First-principles data

Compound	Space group	Case	Functional	Surface energy [J m⁻²]
Li2TiN2	P-3m1	(11-20) surface, 9.1 Å film	HSE06 hybrid DFT	1.54
Rh2Sb(100)	Pnma, #62	5.7 Å thick layer	r2SCAN meta-GGA	0.89